- hexagonal perovskite CsCuCl3 (space group P6122): DFT-HSE06 calculated least direct gap 2.77 eV; vs experiment: CsCuCl3 (hexagonal, P6122): optical gap 2.2 eV (film, 298 K, direct, UV-Vis Tauc plot)
- ZrNBr (space group Pmmn): DFT-HSE06 calculated least direct gap 2.88 eV, calculated band gap with spin-orbit coupling 2.88 eV